Simulation summary

| compound | space group | case | theory | result |
|---|---|---|---|---|
| Ti2Si | #140 | (111)-oriented surface | DFT (r2SCAN) | surface formation energy 2.45 J/m^2 |
| Ag2HgSnTe4 | #121 | - | r2SCAN+rVV10 | magnetic moment per atom 0.00 μB/atom |